DFT results

crystal & space group & case & method & remark & magnetic moment [μB/atom] \\
\hline
MgCoIrSn & F-43m & +3% biaxial strain in the (110) plane & vdW-DF-cx & - & 0.07 \\
cubic MoPt$_3$ & Pm-3m, #221 & - & PBEsol+SOC & - & 0.38 \\
NpAlGa & P6/mmm & +1.2% biaxial strain in the (0001) plane & HISS & doubtful: the cells may be in different spin or electronic states, so their differences needn't come from the stated change & 1.42 \\
cubic FeAl (iron monoaluminide) & Pm-3m, #221 & uniaxially strained by +2% along [110] & PBEsol & - & 0.35 \\
orthorhombic Co$_2$Pt$_6$Ni & Fmmm, #69 & - & r²SCAN & - & 0.80 \\
orthorhombic Mn$_3$Co$_2$Ni$_7$ & Pmmm, #47 & - & r²SCAN & - & 1.52 \\
cubic Ru$_2$FeAl & Fm-3m, #225 & - & HISS & not the ground state & 1.11 \\
tetragonal GdPt$_3$Ge & P4mm, #99 & - & HISS & - & 1.44 \\